First-principles data

amorphous Sc₀.₆La₀.₄O₁.₅/monolayer MoS₂ interface
functional: r²SCAN with hybrid band edges
remark: a learned potential made the glass; this method failed its lab check
electron tunneling barrier: 3.569 eV
hole tunneling barrier: -0.037 eV

amorphous Dy₀.₇Al₀.₃O₁.₅/4H-SiC interface
functional: r²SCAN with hybrid band edges
remark: a learned potential made the glass; this method failed a lab check: barrier for electrons; 4f levels left out
electron tunneling barrier: 0.335 eV

interface between HfH₂ and c-BN (110)
functional: r²SCAN with HSE06 band edges
remark: this method failed its lab check
φBn: 3.33 eV
φBp: 2.45 eV

amorphous Hf₀.₆Sc₀.₄O₁.₃₁N₀.₃₃/GaN interface
functional: r2SCAN
remark: a learned potential made the glass
insulator mass density ρ: 7.274 g/cc
insulator ε∞: 4.749

P63/mmc Ti2AlN(0001) on Pm-3m YbIn(111)
functional: r²SCAN+rVV10
work of interfacial separation: 3.02 J/m2
shortest film–substrate distance: 2.91 Å
contact potential difference Φ(Ti₂AlN) − Φ(YbIn): 0.63 eV

TiSi on H-terminated diamond(111)
functional: r²SCAN with HSE06 band edges
remark: this method failed its lab check
φBn: 4.70 eV
φBp: 0.60 eV

PtTe₂/MoSe₂ vdW heterojunction
functional: HSE06 with r²SCAN's spin-orbit shift
theoretical Eg(MoSe₂): 1.795 eV
theoretical Eg(PtTe₂): 0.646 eV

boron replacing silicon at the interface between type-A CoSi₂(111) and Si(111), 2D concentration of 0.65×10¹⁴ atoms per cm²
functional: r2SCAN
remark: another sort of site lies lower; a nearly equal site gives another shift; the contact is strongly strained; the reference site may not be converged; an idealized interface; this method failed its lab check
solute segregation energy ΔE_seg referenced to a bulk-like site in Si: -0.40 eV
segregation energy from bulk CoSi₂: -1.14 eV

TiAl on AlGaAs2(110)
functional: r²SCAN with HSE06 band edges
remark: this method failed a lab check: a barrier's change between two contacts on one III–V crystal; this method failed a lab check: a barrier's change between two nitrides or other such compounds on Si or Ge
φBn: 0.58 eV
φBp: 1.15 eV

interface between WB and AlN (101̄0)
functional: r2SCAN
interface energy: 2.57 J/m2

Fm-3m Rh(100) on Pbca PdS2(001)
functional: r²SCAN+rVV10
shortest film–substrate distance: 2.18 Å
interfacial dipole energy: 0.38 eV

Bi_Ge or Bi_Si at the Si₀.₅Ge₀.₅/Si(110) interface, 2D concentration of 1.19×10¹⁴ atoms per cm²
functional: r2SCAN
remark: the alloy is an ordered stand-in
E(Si site, interior of Si) − E(main interface site): -0.01 eV
E(Si site, 5th atomic layer of Si) − E(main interface site): 0.00 eV
substitutional impurity energy in the third atomic plane of silicon, referenced to the principal interface site: 0.01 eV
E_rel (substitutional, Si atomic layer 2, main interface site = 0): 0.02 eV
energy on the substitutional site in the first atomic layer of Si relative to the main interface site: 0.03 eV
site energy w.r.t. the main interface site (substituting for Ge, 1st Si₀.₅Ge₀.₅ atomic layer): 0.00 eV

LaInO₃ (100)/LaSeF (101̄2) interface
functional: r²SCAN+rVV10
work of interfacial separation: 1.62 J/m2
shortest film–substrate distance: 2.21 Å
interfacial dipole energy: 0.19 eV

NdHg (110)/HfSiO₄ (101) interface
functional: r²SCAN+rVV10
shortest film–substrate distance: 2.47 Å
interfacial dipole energy: 1.07 eV

Cmc21 BaMgF4(010) on P-4m2 InGaAs2(112) [zincblende (110)]
functional: r²SCAN+rVV10
work of interfacial separation: 0.59 J/m2
shortest film–substrate distance: 2.20 Å
interfacial dipole energy: -1.09 eV

amorphous Al₂O₃–Tc₃Si interface
functional: r2SCAN
remark: a learned potential made the glass; this method failed a lab check: effective work function on HfO₂
effective work function: 4.278 eV

CaCrO₄ (101)/InGaZnO₄ (112̄0) interface
functional: r²SCAN+rVV10
work of interfacial separation: 0.90 J/m2
shortest film–substrate distance: 2.07 Å
interfacial dipole energy: -1.49 eV

interface between CoSi₂ and Si (110), with segregated Mo
functional: r2SCAN
interface energy: 1.00 J/m2

GaF₃ (101̄4) on cubic HfO₂ (110)
functional: r²SCAN+rVV10 with HSE06 band edges
valence band offset Ev(GaF₃) − Ev(HfO₂): -3.11 eV
conduction band offset Ec(GaF₃) − Ec(HfO₂): -0.78 eV

P21/c MoO2(010) on Fm-3m VN(100)
functional: r²SCAN+rVV10
work of interfacial separation: 1.13 J/m2
shortest film–substrate distance: 1.86 Å
contact potential difference Φ(MoO₂) − Φ(VN): 2.35 eV

amorphous Hf₀.₆Ti₀.₄O₁.₄₅N₀.₃₆/GaN interface
functional: dielectric-dependent PBE0
remark: a learned potential made the glass
theoretical dielectric film band gap (Eg): 4.028 eV

SrSi on Si(110)
functional: r²SCAN with HSE06 band edges
φBn: 0.45 eV
φBp: 0.67 eV

TiC on 6H-SiC(0001)
functional: r2SCAN
interface energy: 1.09 J/m2

LaSe (100)/GaP (100) interface
functional: r²SCAN+rVV10
shortest film–substrate distance: 2.74 Å
interfacial dipole energy: -1.90 eV